When scission of surface-bound MoO(C2H5)Cl2 into surface-bound MoOCl2 and C2H5 on Mo(110) is calculated with optB88-vdW//rev-vdW-DF2 (remark: the same calculation in rev-vdW-DF2 missed its lab check; the saddle is mainly another motion than the bond's breaking; further bonds break past the saddle), the Ea from the adsorbed reactant is 0.32 eV.
When scission of surface-bound CH3C(C)CHC(C)CH2 into surface-bound CH3C(C)CH and CH2CC on Ru(10-15) is calculated with r2SCAN+rVV10//rev-vdW-DF2 (remark: the same calculation in rev-vdW-DF2 missed its lab check), the Ea from the adsorbed reactant is 1.31 eV.
When the decomposition of surface-bound CH3C(CH2)OH to surface-bound CH3C(CH)OH and hydrogen adatom on Rh(111) is calculated with RPBE//rev-vdW-DF2, the Ea from the adsorbed reactant is 0.46 eV and the apparent activation barrier, referenced to the gas-phase reactant is 0.36 eV.
When the reaction HCHO* → HCO* + H* on Ir(111) is calculated with rev-vdW-DF2 (remark: this method missed its lab check; the saddle is mainly another motion than the bond's breaking), the Ea from the adsorbed reactant is 0.18 eV and the apparent activation barrier, referenced to the gas-phase reactant is -0.89 eV.